Within r2SCAN meta-GGA, an O atom (bonded to 1 In, 1 Ga and 2 Zn at 1.89 to 2.26 Å) in low-density amorphous InGaZnO4 (4.75 g/cm³) (no defects, quench #2) (remark: such values missed their lab check; a learned potential made the glass) is found to have an oxygen-17 quadrupolar coupling C_Q of -3.14 MHz and a ηQ of 0.04.